{"formula": "MnPdCl6", "sg": "R-3", "xc": "r²SCAN+U+rVV10", "energy of formation [eV per atom]": -0.88}
{"formula": "CsCl-type LuZn", "xc": "DFT-r2SCAN", "density [g/cm³]": 9.63, "energy above competing phases [meV/atom]": -66, "cohesive energy [eV/atom]": 3.28, "states at Fermi level [per eV per atom]": 0.63}